{"compound": "amorphous InGaZnO4 of low density (5.24 g/cm³)", "system": "H atom (neighbours Zn at 1.62 Å (which has 4 O), In at 2.23 Å (4 O); nearest O at 2.76 and 2.97 Å) at an O vacancy holding one H (charge 0; as H on metal; the missing O was bonded to 1 In, 1 Ga and 1 Zn; nearest metals Zn at 1.9 Å, In at 2.3 Å, Ga at 3.2 Å, In at 3.7 Å and In at 3.8 Å)", "method": "LAK on r²SCAN geometries", "remark": "not checked against measurements; a learned potential made the glass; it may ionize in a larger cell; this form is never the stable one in HSE06", "Fermi contact term of the ¹H hyperfine interaction [MHz]": 28, "¹H HFCC (smallest-magnitude principal component) [MHz]": 27.5, "principal hyperfine parameter A_ii of ¹H (second largest in magnitude) [MHz]": 27.6, "A_max(¹H) (hyperfine principal value of largest magnitude) [MHz]": 29.0}